DFT results

Compound & System & Theory & Remark & Result \\
\hline
bare (0001) face of ruthenium & reaction Ir(MeCp)(chd) → C12H14Ir* + H* (by C-H scission; Ir(MeCp)(chd) = (1,3-cyclohexadiene)(methylcyclopentadienyl)iridium), in-plane cell area 1.01 nm², pressure of the gas 10 Pa & transition-state theory on r2SCAN+rVV10 & this method missed its lab check on sticking probabilities; a higher saddle may lie on the way; crowded by its periodic images; with estimated vibrations & log10 of the reverse rate constant in s⁻¹ (250 °C) -0.2; log10 of the reaction probability per collision (250 °C) 0.0 \\
bare (110) face of tungsten & reaction MoOF4 → MoF4* + O* at a full inhibitor layer of butanethiol (bound by BuSH → C4H9S* + ½ H2; 6.1 per nm²), less one molecule per cell,, in-plane cell area 1.48 nm², pressure of the gas 10 Pa & transition-state theory on r2SCAN+rVV10 & not checked against measurements; from a constrained structure, not a true saddle; the rate leaves out the wait in a deeper state, so may be far too fast; the reference layer relaxed to a lower form; the top may be a constrained point on the way into the layer; with estimated vibrations & log10 of the reverse rate constant in s⁻¹ (400 °C) -4.0; log10 of the reaction probability per collision (400 °C) 0.0 \\
bare TiN(100) & reaction Ru(acac)2(CO)2 → C12H13O6Ru* + H* (by C-H scission, with the H going to the surface's N; Ru(acac)2(CO)2 = bis(acetylacetonato)dicarbonylruthenium), 1.78 nm² cell, gas at 10 Pa & transition-state theory on optB88-vdW//r2SCAN+rVV10 & r2SCAN+rVV10 missed its lab check on sticking probabilities & log10 of the reverse rate constant in s⁻¹ (250 °C) 8.2 \\
bare (110) face of copper & reaction MoCl5 → MoCl5* (between the inhibitors) at a full inhibitor layer of aniline (bound by aniline → C6H6N* + ½ H2; 3.7 per nm²), in-plane cell area 1.08 nm², pressure of the gas 10 Pa & transition-state theory on optB88-vdW//r2SCAN+rVV10 & not checked against measurements; each molecule is taken to wait as the bound ion; from a constrained structure, not a true saddle; the top may be a constrained point on the way into the layer; with estimated vibrations & log10 of the reverse rate constant in s⁻¹ (400 °C) 11.6 \\
amorphous HfO$_2$ surface bearing 6.7 OH groups per nm² & reaction [C6H6N]* + GaCl3 → Cl* + [C6H6N]GaCl2 at a full inhibitor layer of aniline (bound by aniline + OH* → C6H6N* + H2O; 4.2 per nm²), in-plane cell area 1.19 nm², pressure of the gas 10 Pa & transition-state theory on rev-vdW-DF2//r2SCAN+rVV10 & not checked against measurements; from a constrained structure, not a true saddle; in the adsorbed product the ligand only bridges to the surface; one patch of a glass that a learned potential made; the top may be a constrained point on the way into the layer; with estimated vibrations & log10 of the reverse rate constant in s⁻¹ (250 °C) 2.1 \\
bare (110) face of molybdenum & reaction MoF6 → MoF4* + F* + F* at a full inhibitor layer of butanethiol (bound by BuSH → C4H9S* + ½ H2; 5.9 per nm²), less one molecule per cell,, in-plane cell area 1.54 nm², pressure of the gas 10 Pa & transition-state theory on rev-vdW-DF2//r2SCAN+rVV10 & not checked against measurements; from a constrained structure, not a true saddle; the inhibitors move aside, over an unknown barrier; with estimated vibrations & log10 of the reverse rate constant in s⁻¹ (400 °C) 5.8; log10 of the reaction probability per collision (400 °C) 0.0 \\